{"formula": "reaction Ti(CH3CH(CH3)O)2* → Ti(CH3CH(CH3)O)(CH3C(CH3)O)* + H* on Si/Ti-terminated Ti5Si3(0001)", "xc": "RPBE//rev-vdW-DF2", "remark": "the program warned about an electronic state", "forward barrier Ea,fwd, referenced to the adsorbed reactant [eV]": 0.63}
{"formula": "reaction Ru(chd)(CO)3* → Ru(cyclo[CH2CHCHCHCHCH])(CO)3* + H* on Ru(10-15) precovered with 5.9 O per nm²", "case": "1.69 nm² cell, chd: 1,3-cyclohexadiene", "xc": "rev-vdW-DF2", "remark": "this method missed its lab check on clean surfaces' barriers; a ligand is bound by another atom than usual; the layer rearranges into a higher form than its reference, and a lower one may exist; an adsorbed state may be short-lived; the search may have missed a lower arrangement of the layer", "forward barrier Ea,fwd, referenced to the adsorbed reactant [eV]": 1.23}
{"formula": "loss of one H atom from adsorbed Ir(CH2CHCH2)3 to the Ir(111) surface, leaving Ir(CH2CHCH2)2(CH2CCH2)* and H*, at a CO precoverage of 5.6 per nm²", "case": "A = 1.61 nm²", "xc": "r2SCAN+rVV10//rev-vdW-DF2", "remark": "the same calculation in rev-vdW-DF2 missed its lab check on clean surfaces' barriers; the barrier may be too low, as DFT didn't follow the whole path", "forward barrier Ea,fwd, referenced to the adsorbed reactant [eV]": 0.55}
{"formula": "elementary step C2H6* → 2CH3* on the Rh(100) surface", "xc": "rev-vdW-DF2", "remark": "this method missed its lab check", "forward barrier Ea,fwd, referenced to the adsorbed reactant [eV]": 1.66, "transition-state level on the energy profile, with the gas-phase reactant as zero [eV]": 1.35}
{"formula": "decomposition of SiH3N(CH3)2* to SiH2N(CH3)2* + H* over silicon-terminated tetragonal MoSi2(112) with preadsorbed fluorine (14.5 atoms/nm²)", "case": "A = 1.24 nm²", "xc": "rev-vdW-DF2", "remark": "this method missed its lab check on clean surfaces' barriers; the surface itself rearranges; the layer has a lower arrangement that the search missed; the barrier may be too high, as the path starts above the reactants' lowest state; the layer rearranges into a higher form than its reference, and a lower one may exist; may include a further rebuilding of the surface", "forward barrier Ea,fwd, referenced to the adsorbed reactant [eV]": 1.31}
{"formula": "surface dissociation step SiF2N(CH3)2* + * → SiFN(CH3)2* + F* on Co/Si-terminated CoSi2(110)", "xc": "optB88-vdW//rev-vdW-DF2", "remark": "the same calculation in rev-vdW-DF2 missed its lab check", "forward barrier Ea,fwd, referenced to the adsorbed reactant [eV]": 0.65}
{"formula": "surface reaction SiClCH3* → CH3* + SiCl* on C54 TiSi2(131) (Si/Ti termination, a < b < c setting)", "xc": "RPBE//rev-vdW-DF2", "forward barrier Ea,fwd, referenced to the adsorbed reactant [eV]": 1.56}
{"formula": "the reaction Al(C2H5)2(EtCp)* → Al(C2H5)2* + (EtCp)* on Al/Ir-terminated IrAl(110)", "xc": "r2SCAN+rVV10//rev-vdW-DF2", "remark": "the same calculation in rev-vdW-DF2 missed its lab check; an adsorbate's ring lies on the surface, and has nearly left its metal", "forward barrier Ea,fwd, referenced to the adsorbed reactant [eV]": 0.81}
{"formula": "reaction RuCl4* → RuCl3* + Cl* on Ru/Si-terminated CsCl-type RuSi(110) with 4.1 N(CH3)2 per nm² preadsorbed", "case": "A = 0.97 nm²", "xc": "RPBE//rev-vdW-DF2", "remark": "the surface itself rearranges; the layer rearranges into a higher form than its reference, and a lower one may exist; an adsorbed state may be short-lived; the saddle has no imaginary mode on a rigid slab; the reactant is unbound in this method, so this means little", "forward barrier Ea,fwd, referenced to the adsorbed reactant [eV]": 0.00}
{"formula": "the reaction Al(CH3)* → Al* + CH3* on Pt(111)", "xc": "RPBE//rev-vdW-DF2", "remark": "a much lower path may exist", "forward barrier Ea,fwd, referenced to the adsorbed reactant [eV]": 1.48}
{"formula": "CuI* → Cu* + I* on θ-CuAl2(001) (Al-terminated) with 3.4 CH3CH(CH2)CH3/nm² preadsorbed", "case": "A = 1.46 nm²", "xc": "r2SCAN+rVV10//rev-vdW-DF2", "remark": "the same calculation in rev-vdW-DF2 missed its lab check on clean surfaces' barriers; the surface itself rearranges; DFT didn't follow the whole path", "forward barrier Ea,fwd, referenced to the adsorbed reactant [eV]": 0.23, "reverse Ea relative to isolated adsorbed products [eV]": 0.53, "transition-state level on the energy profile, with the gas-phase reactant as zero [eV]": -3.43, "TS energy shift, covered minus clean surface, gas-referenced [eV]": -0.04}
{"formula": "the reaction MoH2(EtCp)2* → MoH2(EtCp)* + (EtCp)* on Mo(110)", "xc": "rev-vdW-DF2", "remark": "this method missed its lab check; an adsorbate's ring lies on the surface, and has nearly left its metal; it probably has a faster way to split", "forward barrier Ea,fwd, referenced to the adsorbed reactant [eV]": 0.36}
{"formula": "the reaction Si2Cl6* → 2 SiCl3* on Si-terminated Mo3Si(110) precovered with 3.0 PF3 per nm²", "case": "1.35 nm² cell", "xc": "rev-vdW-DF2", "remark": "this method missed its lab check on clean surfaces' barriers; the layer rearranges into a higher form than its reference, and a lower one may exist; only an estimate, as no saddle converged", "forward barrier Ea,fwd, referenced to the adsorbed reactant [eV]": 0.61}
{"formula": "decomposition of surface-bound PH2 to surface-bound PH and hydrogen adatom on Cu(111)", "xc": "optB88-vdW//rev-vdW-DF2", "remark": "the same calculation in rev-vdW-DF2 missed its lab check", "forward barrier Ea,fwd, referenced to the adsorbed reactant [eV]": 0.62}
{"formula": "reaction Co(tmeda)(CH3)Cl* → Co(tmeda)Cl* + CH3* on Co(0001)", "case": "tmeda: tetramethylethylenediamine", "xc": "rev-vdW-DF2", "remark": "this method missed its lab check; only an estimate, as no saddle converged", "forward barrier Ea,fwd, referenced to the adsorbed reactant [eV]": 0.50}
{"formula": "CH3C(ads) → CH3(ads) + C(ads) on NiSi(010) with mixed Ni–Si termination, indexed with axes b < a < c", "xc": "r2SCAN+rVV10//rev-vdW-DF2", "remark": "the same calculation in rev-vdW-DF2 missed its lab check; the barrier may be too low, as DFT didn't follow the whole path", "forward barrier Ea,fwd, referenced to the adsorbed reactant [eV]": 1.37}
{"formula": "elementary step CH3CCHCCH2* + * → CH3CCHCCH* + H* on Ni2Al3(10-11) with Al termination", "xc": "rev-vdW-DF2", "remark": "this method missed its lab check", "forward barrier Ea,fwd, referenced to the adsorbed reactant [eV]": 1.16}
{"formula": "the reaction SiH3N(CH3)2* → N(CH3)2* + SiH3* on Si-terminated TaSi2(10-12) precovered with 17.7 Ta per nm²", "case": "1.53 nm² cell", "xc": "r2SCAN+rVV10//rev-vdW-DF2", "remark": "the same calculation in rev-vdW-DF2 missed its lab check on clean surfaces' barriers; an adsorbed state may be short-lived; it may split as it lands; the layer has a lower arrangement that the search missed; further bonds break past the saddle", "forward barrier Ea,fwd, referenced to the adsorbed reactant [eV]": 0.16}
{"formula": "the reaction Hf(CH3O)(MeCp)2(NH2)* → Hf(MeCp)2(NH2)* + CH3O* on Hf/N-terminated HfN(100)", "xc": "optB88-vdW//rev-vdW-DF2", "remark": "the same calculation in rev-vdW-DF2 missed its lab check", "forward barrier Ea,fwd, referenced to the adsorbed reactant [eV]": 1.23}
{"formula": "the reaction Al(EtCp)Cl2* → Al(EtCp)Cl* + Cl* on Al/Ru-terminated RuAl(110)", "xc": "r2SCAN+rVV10//rev-vdW-DF2", "remark": "the same calculation in rev-vdW-DF2 missed its lab check; an adsorbate's ring lies on the surface, and has nearly left its metal; the slab's lower magnetic state isn't used", "forward barrier Ea,fwd, referenced to the adsorbed reactant [eV]": 0.46}
{"formula": "reaction Co(iPr-amd)2* → Co(CH3CH(CH3)NC(CH3)NC(CH3)CH3)(iPr-amd)* + H* on Co/Si-terminated CoSi(100) precovered with 2.6 CH3 per nm²", "case": "1.56 nm² cell, iPr-amd: N,N'-diisopropylacetamidinate", "xc": "r2SCAN+rVV10//rev-vdW-DF2", "remark": "the same calculation in rev-vdW-DF2 missed its lab check on clean surfaces' barriers; a bond is so stretched that an adsorbate may be little more than its pieces; the energy of spin polarization is rev-vdW-DF2's; the barrier may be far too high, as the path may not begin at the reactant's lowest pose; the slab's lower magnetic state isn't used; may be bound too weakly, as this method favours another spin", "forward barrier Ea,fwd, referenced to the adsorbed reactant [eV]": 1.17}
{"formula": "the reaction Al(CH3)3Cl* → Al(CH3)2Cl* + CH3* on Al-terminated D023-ZrAl3(110)", "xc": "rev-vdW-DF2", "remark": "this method missed its lab check", "forward barrier Ea,fwd, referenced to the adsorbed reactant [eV]": 0.35}
{"formula": "surface reaction TaCl5_ad → TaCl4_ad + Cl_ad on Al-terminated Al3Ta(110) in the presence of 17.9 coadsorbed Ta per nm²", "case": "A = 1.4 nm²", "xc": "RPBE//rev-vdW-DF2", "remark": "an adsorbed state may be short-lived; it may split as it lands; further bonds break past the saddle", "forward barrier Ea,fwd, referenced to the adsorbed reactant [eV]": 0.02}
{"formula": "SiH2Cl2(ads) → SiHCl2(ads) + H(ads) on Si-terminated PtSi(011), axes b < a < c, at an Cl precoverage of 6.3 nm⁻²", "case": "A = 1.58 nm²", "xc": "RPBE//rev-vdW-DF2", "remark": "the surface itself rearranges; the reactant is unbound in this method, so this means little", "forward barrier Ea,fwd, referenced to the adsorbed reactant [eV]": 1.79}